DFT results

compound; space group; theory; electric field gradient (EFG) Vzz at magnesium nuclei [×10²¹ V/m²]; ηQ(Mg); unsigned quadrupole coupling constant (QCC) of Mg [MHz]; highest nuclear quadrupole resonance frequency of magnesium [MHz]; electric field gradient (EFG) Vzz at manganese nuclei [×10²¹ V/m²]; ηQ(Mn)
orthorhombic Al1 Mg1 Mn1 S4; Imma; DFT (r2SCAN); 0.18; 0.08; 0.889; 0.266; 1.67; 0.36